Relaxed structures from a DFT study of an In vacancy near the interface of Al2O3 on In-terminated InP(001)

They can include metastable forms and reference structures, such as a clean host or a free molecule. Learned potentials proposed many of the starting structures, and made any amorphous part.

A periodic cell (Al116H4In111O196P96, charge +1), relaxed in HSE06:
523
Lattice="11.8136 11.8136 0 -11.8136 11.8136 0 0.3338 0.4991 31.6408" pbc="T T T"
In -5.38 5.707 0.011
In -5.388 17.521 0.014
O -3.953 10.805 0.1
O 7.877 10.82 0.102
In -11.303 11.946 0.067
In 0.515 11.939 0.08
In -2.834 3.053 0.153
In 2.746 3.32 0.228
In -0.327 6.302 0.169
In -2.841 14.87 0.154
In 2.743 15.127 0.236
In -0.329 18.118 0.174
In -5.747 11.828 0.438
In 6.071 11.829 0.433
In -2.903 9.212 0.901
In 8.912 9.215 0.899
In -8.884 9.087 0.974
In 2.932 9.084 0.982
P 4.514 4.739 1.572
P 4.515 16.55 1.568
P -1.529 4.642 1.703
P -4.402 13.573 1.706
P 7.416 13.571 1.71
P -1.533 16.456 1.702
P 1.54 1.708 1.815
P 1.358 7.412 1.848
P -4.501 7.469 1.783
P 7.314 7.471 1.779
P 1.539 13.518 1.827
P 1.357 19.229 1.845
P -1.185 10.755 1.864
P 10.633 10.756 1.863
P -7.273 10.62 2.047
P 4.547 10.621 2.047
In 0.002 3.184 3.188
In 3.056 6.066 3.226
In -2.854 12.103 3.208
In 8.963 12.096 3.213
In -0.003 14.999 3.187
In -5.92 15.067 3.151
In 5.892 15.065 3.15
In 3.05 17.877 3.219
In -2.97 6.077 3.264
In 0.038 9.099 3.321
In -2.973 17.891 3.263
In 0.034 20.911 3.322
In -5.848 8.973 3.37
In 5.972 8.972 3.373
In -8.85 12.131 3.382
In 2.968 12.13 3.386
P -4.442 4.625 4.747
P 1.539 4.609 4.693
P -1.46 7.57 4.725
P 7.495 10.546 4.702
P -4.326 10.557 4.69
P -7.289 13.578 4.749
P -4.44 16.438 4.748
P 1.527 16.428 4.692
P -1.463 19.382 4.729
P -1.45 1.757 4.755
P -7.406 7.571 4.788
P 4.42 7.568 4.795
P -10.275 10.552 4.798
P 1.543 10.55 4.799
P -1.455 13.575 4.753
P 4.522 13.58 4.754
In 0.018 0.235 6.206
In -2.943 3.182 6.228
In 2.996 3.175 6.225
In -5.888 6.109 6.228
In 0.067 6.111 6.168
In 5.937 6.105 6.242
In -2.901 9.076 6.202
In 8.912 9.058 6.226
In -5.83 12.025 6.173
In 5.984 12.02 6.17
In 0.019 12.054 6.197
In -2.943 14.997 6.233
In 2.98 14.992 6.222
In 0.052 17.919 6.179
In -8.829 9.083 6.271
In 2.998 9.086 6.272
P 1.518 1.692 7.696
P 4.466 4.635 7.723
P -1.427 4.655 7.669
P -4.402 7.613 7.678
P 1.51 7.587 7.696
P 7.424 7.584 7.716
P -7.322 10.573 7.689
P -1.439 10.558 7.683
P 4.505 10.569 7.696
P 10.373 10.554 7.697
P -4.394 13.494 7.707
P 1.504 13.51 7.698
P 7.415 13.493 7.699
P -1.439 16.465 7.692
P 4.445 16.463 7.712
P 1.492 19.403 7.704
In -2.903 6.137 9.124
In 0.034 9.079 9.149
In 0.034 3.174 9.156
In 2.995 6.125 9.171
In -5.874 9.08 9.162
In 5.952 9.075 9.18
In -8.816 12.03 9.167
In -2.91 12.02 9.169
In 2.998 12.035 9.154
In 8.891 12.02 9.171
In -5.866 14.972 9.186
In 0.014 14.976 9.176
In 5.926 14.973 9.156
In -2.917 17.906 9.197
In 2.969 17.934 9.175
In 0.014 20.878 9.172
P 1.497 4.671 10.638
P -1.426 7.583 10.623
P -4.398 10.547 10.647
P 1.505 10.562 10.624
P 10.363 13.514 10.634
P 7.428 16.47 10.598
P 4.464 19.406 10.648
P 1.485 22.381 10.641
P 4.491 7.571 10.657
P 7.426 10.544 10.665
P -7.344 13.501 10.669
P -1.446 13.484 10.675
P 4.448 13.522 10.652
P -4.374 16.403 10.705
P 1.48 16.474 10.653
P -1.448 19.398 10.671
In 2.973 3.194 12.085
In 0.042 6.138 12.143
In 8.884 9.049 12.141
In -2.898 9.062 12.067
In 2.963 9.052 12.059
In 0.044 12.017 12.146
In 11.802 12.026 12.129
In -5.826 12.056 12.128
In 5.967 12.071 12.103
In 2.954 15 12.11
In 8.907 15.026 12.089
In 5.953 17.905 12.091
In 2.928 20.857 12.071
In 5.979 6.111 12.155
In -2.935 14.883 12.213
In 0.008 17.916 12.161
P 1.423 1.792 13.543
P 4.451 10.536 13.475
P -7.396 10.573 13.517
P 4.471 4.617 13.6
P -1.457 4.674 13.614
P -4.297 7.527 13.585
P 1.511 7.632 13.619
P -1.43 10.476 13.567
P 10.327 10.538 13.622
P 1.465 13.572 13.618
P 7.439 13.584 13.569
P 4.456 16.462 13.587
P 1.477 19.431 13.631
P -1.462 16.413 13.652
P -4.332 19.357 13.679
P -4.353 13.365 13.774
In -6.056 8.86 14.733
In 3.02 12.043 14.917
In -8.937 12.073 14.903
In 2.979 6.111 15.033
In 5.978 9.165 14.959
In 2.932 17.887 15.044
In -0.026 3.217 15.139
In -0.069 8.983 15.137
In 8.89 12.103 15.055
In -5.895 14.954 15.092
In 5.93 15.001 15.076
In -0.081 20.825 15.129
In -2.834 6.099 15.219
In -2.935 11.674 15.236
In -0.065 14.947 15.194
In -2.841 17.866 15.213
P 4.583 7.584 16.421
P 1.372 10.748 16.37
P 4.636 13.279 16.445
P -7.468 13.434 16.425
P 1.343 22.551 16.392
P 7.261 10.765 16.461
P 4.53 19.372 16.484
P 1.399 4.827 16.564
P -1.536 13.34 16.65
P 10.368 13.487 16.63
P 7.412 16.425 16.638
P 1.513 16.464 16.601
P -4.421 16.368 16.697
P -1.49 7.611 16.798
P -1.316 19.25 16.77
In -3.244 9.538 17.295
In 2.931 9.11 17.425
In 8.802 9.113 17.525
In 3.013 21.055 17.477
In 2.872 3.158 17.674
In 3.03 14.721 17.659
In -5.43 6.528 17.947
In -3.568 14.272 17.923
In 6.266 6.466 17.976
P -6.524 12.131 18.08
O -5.129 12.805 18.144
In 0.281 0.488 18.161
In 0.285 12.265 18.176
In 8.807 14.814 18.156
O 1.469 7.95 18.363
O -4.643 8.364 18.395
O 1.532 19.826 18.364
In 0.267 6.272 18.455
In 6.037 12.164 18.456
In 0.606 18.004 18.496
O 7.272 8.121 18.59
O 1.479 2.054 18.793
O 1.462 13.854 18.784
O 7.755 13.225 19.137
O 4.401 15.15 19.143
O -7.422 15.175 19.095
H -2.226 4.072 19.265
O 2.692 10.136 19.29
O -9.162 10.229 19.328
O 8.616 10.231 19.339
O -3.241 10.342 19.291
O -7.363 12.47 19.482
H -3.074 13.994 19.591
O 3.401 6.005 19.652
Al 1.315 9.016 19.736
O 4.299 12.506 19.742
O 3.297 17.808 19.679
O 5.632 10.275 19.805
Al 1.312 20.858 19.758
O 0.67 4.617 19.874
Al -4.725 9.342 19.904
Al 7.127 9.307 19.912
O 0.646 16.412 19.928
O 6.016 17.693 19.91
Al 4.6 4.835 19.995
O -0.385 9.368 19.993
Al 4.551 16.662 19.976
O -5.737 17.638 19.968
O -0.399 21.173 20.002
O -0.332 11.812 20.087
O 11.493 11.806 20.068
O -6.298 10.013 20.171
Al 1.088 2.942 20.253
Al -1.743 10.654 20.277
Al 10.078 10.653 20.315
Al 3.966 10.855 20.312
Al 1.088 14.738 20.254
Al -7.818 10.78 20.368
O -0.161 6.946 20.591
Al -7.287 14.084 20.614
O -0.083 18.772 20.626
Al 4.354 14.058 20.734
O -5.405 14.122 20.852
O -0.444 2.482 21.003
Al 7.928 13.236 20.952
O -0.432 14.299 21.046
Al 3.054 6.803 21.12
O 2.234 8.32 21.089
Al -3.787 13.339 21.134
O 6.217 13.994 21.111
O 2.256 20.176 21.106
O 2.591 2.924 21.21
O 2.57 14.752 21.225
Al 3.059 18.648 21.158
O -4.579 8.156 21.293
O 9.491 12.262 21.325
Al 0.394 5.504 21.362
O 7.125 8.24 21.376
O -2.313 12.283 21.359
Al 0.425 17.329 21.414
Al -5.633 6.722 21.506
Al 6.176 6.721 21.537
Al -0.872 8.361 21.482
O -7.041 15.774 21.549
Al -0.869 20.157 21.494
O -2.287 9.557 21.556
O 4.727 15.844 21.56
O -2.28 21.354 21.592
O 8.497 14.874 21.682
Al -0.463 12.611 21.799
Al 11.324 12.613 21.768
O -3.256 14.939 21.869
O 3.154 10.648 21.971
O -8.712 10.683 21.991
Al -1.599 3.27 22.128
O 2.068 5.64 22.091
O 4.506 6.892 22.12
O -4.528 12.004 22.145
O 7.27 11.959 22.132
O -7.467 12.885 22.079
Al -5.142 15.495 22.093
Al 6.653 15.483 22.113
O 2.088 17.475 22.145
O 4.525 18.721 22.128
Al -1.526 15.101 22.224
O 4.245 12.982 22.331
O -0.932 4.901 22.383
O -0.887 16.732 22.445
O -10.615 12.753 22.509
O 6.886 17.246 22.518
O -4.93 17.25 22.543
Al 3.016 4.067 22.564
O -1.953 7.411 22.632
Al -3.367 8.55 22.638
Al 2.135 9.253 22.613
O 1.213 12.717 22.552
Al 3.033 15.894 22.587
O -1.982 19.201 22.625
Al 8.44 8.568 22.672
O 0.318 9.059 22.665
O 0.301 20.867 22.678
Al 2.114 21.086 22.65
Al 5.917 12.879 22.806
Al -8.972 12.226 22.869
Al -5.919 12.746 22.878
Al -2.865 11.5 23.019
Al 8.919 11.517 23.001
Al 2.829 12.132 22.989
O -0.988 11.453 23.201
O 10.821 11.465 23.189
O -0.891 2.318 23.447
O -0.849 14.111 23.5
O -5.404 14.392 23.47
Al -1.609 6.033 23.643
O 6.462 14.479 23.557
O 1.562 3.728 23.739
Al -1.603 17.867 23.681
O 4.11 4.737 23.826
O 2.861 8.092 23.766
O -3.309 9.964 23.825
O 8.51 9.977 23.848
O 1.584 15.532 23.766
O 2.86 19.911 23.781
Al 0.949 2.06 23.91
Al 3.784 6.552 23.945
O 4.12 16.556 23.861
O -4.244 7.697 23.984
O 7.569 7.7 24.014
Al -0.061 10.213 23.975
Al 1.012 13.84 23.98
Al 3.79 18.37 23.964
Al -0.087 22.028 23.983
Al -4.631 6.006 24.22
O 1.765 10.317 24.224
O -3.023 12.913 24.156
O 8.783 12.919 24.151
Al -4.614 17.818 24.236
O 1.72 22.107 24.263
O -2.926 5.191 24.428
O -8.948 13.068 24.429
O 2.756 13.031 24.543
O -2.917 17.013 24.46
O -0.135 6.357 24.59
O -5.703 12.213 24.6
O 6.106 12.241 24.579
O -0.126 18.186 24.618
Al 7.28 13.547 24.788
Al -4.534 13.553 24.761
Al 1.137 5.101 24.856
O 5.271 6.812 24.859
Al 1.147 16.915 24.87
O 5.281 18.645 24.861
Al -1.568 13.453 25.132
Al 10.238 13.455 25.104
Al 2.375 8.954 25.236
Al -3.673 8.943 25.265
Al 8.143 8.957 25.285
Al 2.36 20.762 25.256
O 0.231 1.411 25.379
O 2.586 5.933 25.36
O -0.848 9.563 25.406
O 0.221 13.23 25.436
Al -6.838 16.407 25.372
Al 4.992 16.381 25.389
O -5.086 16.539 25.368
O 6.737 16.572 25.397
O 2.586 17.756 25.384
O -0.862 21.377 25.42
O -5.484 9.555 25.579
O 6.329 9.564 25.582
O -2.405 7.581 25.735
O -2.403 19.398 25.749
Al -3.348 4.134 25.891
Al -0.482 7.764 25.867
Al -3.35 15.942 25.907
Al -0.482 19.583 25.895
O -1.645 3.322 25.974
Al 5.383 8.154 26.044
Al -8.138 13.217 26.018
O -1.655 15.132 26.004
Al -6.438 8.154 26.055
Al -5.759 11.22 26.091
Al 6.051 11.244 26.056
Al 3.661 13.212 26.066
O -7.244 14.799 26.104
O 4.57 14.785 26.128
O -4.041 14.303 26.211
O 7.785 14.312 26.23
O 3.704 8.735 26.348
O 0.999 4.288 26.436
O 1.217 8.31 26.366
O 1.211 20.12 26.399
O 3.698 20.55 26.363
O -2.122 12.279 26.503
O 9.702 12.288 26.49
O 1.005 16.097 26.452
O -7.269 11.831 26.73
O 4.544 11.82 26.742
O -3.252 9.72 26.87
O 8.561 9.727 26.887
Al -1.574 10.517 26.883
Al 10.238 10.524 26.887
Al 0.722 0.977 26.975
O 4.464 5.335 27.005
Al 0.729 12.783 27.018
O 4.473 17.14 27.015
Al 2.583 5.087 27.127
Al 2.591 16.899 27.145
Al -0.434 3.599 27.238
O -0.749 6.547 27.197
Al -2.514 6.648 27.227
O -5.279 7.453 27.248
O 6.531 7.452 27.244
O 0.219 11.172 27.247
O -0.757 18.352 27.213
Al -2.52 18.461 27.237
O 0.219 22.995 27.24
O 2.368 13.25 27.314
O -9.447 13.256 27.251
Al -0.425 15.401 27.252
O -3.196 5.054 27.431
O -4.907 12.085 27.422
O 6.909 12.091 27.405
O -3.224 16.875 27.436
Al -3.426 13.11 27.594
Al 8.395 13.113 27.588
Al 2.575 8.088 27.74
Al 2.572 19.895 27.753
Al -7.036 15.466 27.87
Al 4.786 15.46 27.889
O -0.292 2 28.029
O 1.902 6.428 28.093
O -0.298 13.806 28.058
O 1.903 18.234 28.113
Al -4.172 8.861 28.236
Al 7.645 8.869 28.25
O 3.035 3.791 28.337
Al 5.522 6.333 28.269
Al 5.53 18.141 28.271
O -1.023 9.428 28.415
O 3.048 15.606 28.367
O -1.017 21.245 28.417
O 4.13 7.553 28.538
Al -6.458 12.188 28.534
Al 5.367 12.176 28.533
O 4.133 19.358 28.543
Al 0.251 6.142 28.554
O -2.991 7.478 28.648
O -5.738 9.682 28.612
O 6.081 9.683 28.632
O -6.961 13.9 28.608
O 4.864 13.892 28.624
O -5.698 16.448 28.638
O 6.135 16.443 28.64
Al 0.25 17.947 28.564
O -3.31 14.507 28.733
O 8.542 14.503 28.744
O -2.993 19.296 28.657
O -0.156 4.438 28.812
O 1.983 9.529 28.845
Al 0.388 10.363 28.776
O -0.156 16.243 28.826
O 1.982 21.344 28.85
Al 0.393 22.187 28.769
Al -8.783 13.743 28.901
Al 3.047 13.742 28.944
Al -3.975 16.079 28.911
Al 7.861 16.076 28.907
O 9.198 12.143 29.037
O -2.628 12.152 29.055
O 3.675 11.949 29.335
O -8.157 11.956 29.309
Al -1.162 13.03 29.43
Al 10.653 13.045 29.408
Al -6.655 8.558 29.56
Al 5.157 8.556 29.566
Al -1.824 8.403 29.668
O -3.352 9.553 29.734
O 8.472 9.556 29.747
Al -1.816 20.218 29.671
O -0.345 7.118 29.812
O -0.349 18.927 29.818
O -5.723 7.09 29.942
O 6.084 7.086 29.941
O -0.036 11.704 29.91
O -0.033 23.531 29.899
Al -8.803 10.514 29.954
Al 3.01 10.506 29.96
Al -3.803 11.211 29.981
Al 8.028 11.217 29.983
O -5.401 12.035 30.025
O 6.432 12.039 30.021
O 1.717 2.154 30.117
O 1.715 13.959 30.144
Al 0.554 3.497 30.169
Al 0.549 15.302 30.184
O -3.718 4.825 30.626
O -3.731 16.638 30.628
O -0.924 2.498 30.714
O -7.654 9.386 30.699
O 4.154 9.374 30.707
O -0.933 14.306 30.726
H -7.557 14.871 30.841
H 4.249 14.839 30.858
O 1.266 4.733 31.201
O 1.264 16.539 31.213
O -1.476 8.427 31.423
O -9.701 10.848 31.42
O 2.108 10.836 31.424
O -1.465 20.248 31.427
